First-principles data

formula & symmetry & case & functional & remark & result \\
\hline
GaP (gallium phosphide) & F-43m & recoil event initiated on the phosphorus sublattice, bonded to 4 Ga, 144-atom cell at 0 K, kicked along [0.75 0.4 1], 54° from pointing at a bonded neighbour, on a line that passes 1.3 Å from the P atom 3.6 Å ahead, one trajectory after a recoil of 14.3 eV & PBEsol on r²SCAN geometries & not checked against measurements & highest potential energy of any trajectory frame, referenced to the ideal crystal 10.82 eV \\
AlSb (aluminum antimonide) & F-43m & recoil event initiated on the aluminum sublattice, bonded to 4 Sb, 144-atom cell at 0 K, kicked along [-1 1 0.2], 43° from pointing at a bonded neighbour, on a line that passes 0.6 Å from the Al atom 4.3 Å ahead, one trajectory after a recoil of 9.95 eV & r2SCAN & not checked against measurements & highest potential energy of any trajectory frame, referenced to the ideal crystal 8.30 eV \\
SiC (silicon carbide) & P6_3mc & recoil event initiated on the silicon sublattice, 4H polytype, on one of the polytype's inequivalent sites, bonded to 4 C, 192-atom cell at 0 K, kicked about 3° off [11-20], 37° from pointing at a bonded neighbour, on a line that passes 0.2 Å from the Si atom 3.1 Å ahead, one trajectory after a recoil of 56.3 eV & r2SCAN & not checked against measurements & highest potential energy of any trajectory frame, referenced to the ideal crystal 44.66 eV \\
BN (boron nitride) & - & recoil event initiated on the boron sublattice, hexagonal BN structure, bonded to 3 N, 192-atom cell at 0 K, at r2SCAN+rVV10's lattice, kicked along [0.82 0.18 -1 0.92], 69° from pointing at a bonded neighbour, on a line that passes 0.7 Å from the B atom 4.3 Å ahead, one trajectory after a recoil of 35.7 eV & r²SCAN molecular dynamics & - & PE at 23.22 fs, referenced to the perfect lattice 26.25 eV; PE at 35.12 fs, referenced to the perfect lattice 27.94 eV; PE at 51.38 fs, referenced to the perfect lattice 27.18 eV; PE at 76.3 fs, referenced to the perfect lattice 26.03 eV; PE at 115.1 fs, referenced to the perfect lattice 23.64 eV; PE at 173.04 fs, referenced to the perfect lattice 21.91 eV \\
MgO (magnesium oxide) & Fm-3m & recoil event initiated on the magnesium sublattice, bonded to 6 O, 184-atom cell at 0 K, kicked along [-1 -0.88 -0.23], 42° from pointing at a bonded neighbour, on a line that passes 0.6 Å from the Mg atom 2.9 Å ahead, one trajectory after a recoil of 74 eV & PBEsol on r²SCAN geometries & not checked against measurements & highest potential energy of any trajectory frame, referenced to the ideal crystal 45.16 eV \\
Sb2Te3 & - & recoiling Te atom, tetradymite structure, bonded to 6 Sb, 140-atom cell at 0 K, at r2SCAN+rVV10's lattice, kicked along [0.09 0.91 -1 -0.23], 41° from pointing at a bonded neighbour, on a line that passes 0.9 Å from the Te atom 4.3 Å ahead, one trajectory after a recoil of 17.2 eV & RPBE on r²SCAN geometries & not checked against measurements & highest potential energy of any trajectory frame, referenced to the ideal crystal 12.52 eV \\